DFT results

According to GGA-PBE, the CoAuTl₂Al₂ (112̄0) surface (R3̄m) (8.4 Å film) has a mean distance to the nearest neighbour of 2.543 Å, a distance between the film's outermost nuclei of 6.451 Å and a shortest distance between two atoms of 2.364 Å.
At the GGA-PBEsol level, the MnNbC₂ (101̄0) surface (P6₃/mmc) (7.3 Å film) (remark: doubtful) shows a mean distance to the nearest neighbour of 2.010 Å, a distance between the film's outermost nuclei of 6.022 Å and a shortest distance between two atoms of 1.950 Å.
At the GGA-PBE level, the Mg₄SiGe (112̄0) surface (R3̄m) (6.8 Å film) shows a mean distance to the nearest neighbour of 2.727 Å, a distance between the film's outermost nuclei of 4.838 Å and a shortest distance between two atoms of 2.687 Å.
According to GGA-PBEsol, the pyrite-type NiP₂ (001) surface (13.5 Å film) has a mean distance to the nearest neighbour of 2.180 Å, a distance between the film's outermost nuclei of 11.45 Å and a shortest distance between two atoms of 2.127 Å.